First-principles data

When interstitial Ag in wurtzite CdSe (P63mc) is calculated with DD-RSH-CAM, the nearest-neighbour Ag–Se distance, charge state +1 is 2.77 angstrom.